DFT results

Zn2SeTe (R3m, No. 160) (uniaxial strain ε = -2% along [0001]) was studied in GGA-PBEsol, where its a-axis lattice constant equals 4.166 Å, its lattice parameter c equals 19.88 Å, its density equals 5.623 g/cc, its average nearest-neighbor distance equals 2.479 Å, its shortest bond length from Se to its first coordination sphere equals 2.420 Å and its maximum distance from Se to its first-shell neighbors equals 2.500 Å.